DFT results

Calculations on S on Si's site next to Te on Si's site in diamond cubic Si (Fd-3m) (charge +1, spin 1/2, about Cs symmetry, nucleus: Si with 1 S at 2.31 Å and 3 Si at 2.33 to 2.35 Å, with the most spin, mean of 2 alike) with r2SCAN on HSE06 geometries (remark: probably depends on the cell's size; sensitive to the k-mesh; the isotropic part lacks core polarization) yield a ²⁹Si isotropic hyperfine coupling constant of -33.7 MHz and an anisotropic HF interaction constant b for ²⁹Si (defined by A∥ = a + 2b) of -9.14 MHz. With r2SCAN on HSE06 geometries, we obtain for Sc on Si's site next to interstitial C in 4H-SiC (P63mc) (4H polytype, charge -2, spin 1/2, on the quasi-cubic site of Si, about Cs symmetry, nucleus: Si with 5 C at 1.86 to 1.94 Å, 1.86 Å from the atom with the most spin) (remark: the isotropic part lacks core polarization) a ²⁹Si isotropic hyperfine coupling constant of 35.0 MHz and an anisotropic HF interaction constant b for ²⁹Si (defined by A∥ = a + 2b) of -1.48 MHz. With DD-PBE0 on HSE06 geometries, we obtain for the (B_Si–Hf_Si) defect complex in beta-Si3N4 (charge 0, spin 1/2, about Cs symmetry, nucleus: Si with 4 N at 1.73 to 1.76 Å, 3.2 Å from the atom with the most spin, mean of 2 alike) (remark: the isotropic part lacks core polarization) a ²⁹Si isotropic hyperfine coupling constant of 4.85 MHz and an anisotropic HF interaction constant b for ²⁹Si (defined by A∥ = a + 2b) of -0.60 MHz. Calculations on the (Al_Si–O_N) defect complex in sinoite (Si2N2O) (charge +1, spin 1/2, about C1 symmetry, nucleus: Si with 1 O at 1.60 Å and 3 N at 1.70 to 1.76 Å, 1.76 Å from the atom with the most spin) with PBEsol on HSE06 geometries (remark: the isotropic part lacks core polarization) yield a ²⁹Si isotropic hyperfine coupling constant of 14.0 MHz and an anisotropic HF interaction constant b for ²⁹Si (defined by A∥ = a + 2b) of -0.11 MHz. With DD-PBE0 on HSE06 geometries, we obtain for the (B_Si–Na_i) defect complex in alpha-quartz SiO2 (charge -1, spin 1/2, about C1 symmetry, nucleus: Si with 4 O at 1.66 to 1.75 Å, with the most spin) (remark: this charge is never the stable one; the isotropic part lacks core polarization) a ²⁹Si isotropic hyperfine coupling constant of -998 MHz and an anisotropic HF interaction constant b for ²⁹Si (defined by A∥ = a + 2b) of -39.7 MHz. Calculations on a Zn_i center in zinc-blende SiGe (an ordered alloy, charge +1, spin 1/2, about Td symmetry, nucleus: Si with 4 Ge at 2.41 to 2.47 Å and 1 Zn at 2.50 Å, 2.5 Å from the atom with the most spin, mean of 4 alike) with DD-PBE0 on HSE06 geometries (remark: the isotropic part lacks core polarization) yield a ²⁹Si isotropic hyperfine coupling constant of -54.6 MHz and an anisotropic HF interaction constant b for ²⁹Si (defined by A∥ = a + 2b) of 0.67 MHz.